First-principles data

TiSn2Se4S2 in C2/m
functional: HSE06+D3(BJ)
calculated band gap: 0.5 eV

Nb3HfN4 in I4/mmm
functional: DFT (PBEsol)
calculated band gap: 0.0 eV

Rh5Mg in P-62m, -1% biaxial strain in the (0001) plane
functional: HSE03
calculated band gap: 0.0 eV

ordered Al0.25In0.75N in P-43m
functional: HISS
calculated band gap: 2.4 eV

ZnTe in P6422
functional: r2SCAN meta-GGA
calculated band gap: 1.0 eV
experiment: ZnTe (zincblende, F-43m): band gap 2.3 eV

BaSr7Sn16 in Pm
functional: DFT (PBEsol)
remark: doubtful: the cells may differ in a second way, such as a distortion that only some of them made, so their differences needn't come from the stated change
calculated band gap: 0.0 eV

PdSe2Br2Cl4 in P-1
functional: HSE06+D3
calculated band gap: 2.7 eV

NbKSe2 in P63/mmc
functional: HSE06 hybrid DFT
calculated band gap: 1.2 eV